Computed values

1. (1 1 0) Nb₃SiN surface (Cmcm), thickness t = 12.5 Å: HISS (remark: doubtful: it includes the strain energy of another functional's geometry) surface energy 2.64 J/m2
2. (1 1 0) NbV₂Mo surface (P4/mmm), thickness t = 6.5 Å: DFT-r2SCAN mean distance to the nearest neighbour 2.619 Å, distance between the film's outermost nuclei 4.532 Å, shortest distance between two atoms 2.565 Å
3. (1 0 0) InGa₂As₃ surface (C2), thickness t = 6.1 Å: DFT-HSE06 theoretical band gap 0.94 eV
4. CoPtGe₄ (R3̄m): DFT-PBEsol lowest optical phonon at the zone centre (negative if imaginary) 62.24 cm⁻¹
5. AgAu₃Cd₂O₈ (P1̄): MACE-MPA-0 (machine-learned potential) formation energy -0.53 eV/atom
6. YCu4Zn2 (I4/mmm), (100) surface, 12.7 Å film: vdW-DF-cx work function 3.95 eV
7. GdCuGa3 (I4mm), (100) surface, 4.1 Å film: DFT-r2SCAN spin polarisation near the Fermi level -23.77 %, largest spin moment on one atom 6.860 μB
8. MgCoNi₂N (P2/m), O substituting for N, substituted fraction x = 1/6: DFT-r2SCAN substitution energy -0.42 eV
9. Ti₃SiO (Cmcm): SevenNet-l3i5 (machine-learned potential) bulk modulus 168 GPa
10. Sc₅Ir₃ (P1̄), neutral native Ir interstitial, supercell of 32 atoms: DFT-r2SCAN largest shift of a host atom 0.246 Å
11. WCr₂ (Fd3̄m), neutral Cr vacancy, 24-atom cell, Cr-rich growth conditions: optPBE-vdW formation energy 1.69 eV
12. ZrRh2Cu (Fm-3m), neutral Cu vacancy, 32-atom cell, from the pure elements: PET-MAD-S 1.6 (machine-learned potential) formation energy 1.48 eV
13. CsGaS₃ (P2₁/c), Ge substituting for Ga, substituted fraction x = 1/8: DD-PBE0 theoretical gap between filled and empty levels 1.994 eV, net spin moment of the cell 1 μB, largest spin moment on one atom 0.185 μB
14. MgHf₄In₅ (P4/mmm), neutral Hf vacancy (site 2 of 2), supercell of 40 atoms: DFT-r2SCAN mean outward shift of the defect site's first shell of neighbours -0.048 Å, largest shift of a host atom 0.100 Å
15. MoPt3 (P4/mmm), Re substituting for Mo, 1 in 9: DFT-r2SCAN lattice constant a 2.749 Å, lattice constant c 8.046 Å, mean distance from the doped site to its 12 nearest neighbours 2.731 Å, change in volume per atom -0.149 %
16. Sb₃Se₄ (R3̄m), sheet, 1 monolayer: rVV10 cleavage energy 0.40 J/m2